{"compound": "Al4In2N3As3", "space_group": "P3m1", "method": "MACE-MPA-0 (machine-learned potential)", "Voigt–Reuss–Hill shear modulus [GPa]": 32.46, "VRH Young's modulus [GPa]": 87.30, "elastic stiffness constant C11 [GPa]": 123.5, "elastic stiffness constant C12 [GPa]": 73.57, "elastic stiffness constant C13 [GPa]": 70.86, "elastic stiffness constant C33 [GPa]": 173.0}
{"compound": "BaCuSn3", "space_group": "I4mm", "system": "+1% biaxial strain in the (100) plane", "method": "DFT (r2SCAN)", "lowest zone-center optical phonon frequency (negative if imaginary) [cm-1]": 65.58}
{"compound": "sodium silver carbide NaAgC2", "space_group": "P4/mmm", "method": "DFT-LDA", "cell volume per atom [Å3/atom]": 16.8}
{"compound": "Cd4Te3Se", "space_group": "Amm2", "method": "RS-DDH", "calculated direct band gap [eV]": 1.411}
{"compound": "tungsten iridium oxide WIrO4", "space_group": "Cmmm", "method": "DFT (PBEsol)", "aggregate compressional wave velocity VP [km/s]": 6.108, "vt (polycrystal) [km/s]": 2.894, "Debye temperature derived from elastic moduli [K]": 437.2}
{"compound": "KHCl2", "space_group": "I4/mcm", "method": "DFT (PBEsol)", "average electron effective mass [m0]": 0.42}
{"compound": "BiInO3", "space_group": "Pna21", "system": "-1.2% biaxial strain in the (001) plane", "method": "hybrid DFT (HSE06)", "calculated direct band gap [eV]": 4.330}
{"compound": "CaLaIrIn intermetallic", "space_group": "Amm2", "method": "MS1", "electronic DOS in a window of about ±0.2 eV centered on the Fermi energy [states/eV per atom]": 0.600, "mean carrier speed at the Fermi energy [10⁵ m/s]": 3.759}
{"compound": "TiV2S5Te", "space_group": "P3m1", "method": "r²SCAN+rVV10", "electronic DOS in a window of about ±0.2 eV centered on the Fermi energy [states/eV per atom]": 0.329, "spin polarisation near the Fermi level [%]": 5.79, "highest spin magnetic moment among all atomic sites [μB]": 1.099}
{"compound": "mercury zinc selenide Hg3Zn4Se7", "space_group": "I-4m2", "method": "Stillinger-Weber (force field)", "lowest zone-center optical phonon frequency (negative if imaginary) [cm-1]": 29.10}
{"compound": "ScRhTe", "space_group": "F-43m", "method": "PET-OMAD-S (machine-learned potential)", "cell volume per atom [Å3/atom]": 20.2}
{"compound": "B8 magnesium telluride", "method": "DFT (PBEsol)", "remark": "without LO-TO splitting", "highest optical phonon frequency at Γ [cm-1]": 306}
{"compound": "ZrNb4 intermetallic", "space_group": "C2/m", "method": "hybrid DFT (HSE06)", "calculated band-gap energy [eV]": 0.00}
{"compound": "RbSnH", "space_group": "P21/m", "method": "DFT (r2SCAN)", "average electron effective mass [m0]": 0.17}
{"compound": "BaCa2LaIr", "space_group": "P4/mmm", "system": "on the lattice of BaCa2LaNi", "method": "DFT (PBEsol)", "ρλ along the c-axis [10⁻¹⁶ Ω m²]": 26.80}
{"compound": "W7Ru", "space_group": "C2/m", "method": "DFT (r2SCAN)", "electronic DOS in a window of about ±0.2 eV centered on the Fermi energy [states/eV per atom]": 0.688}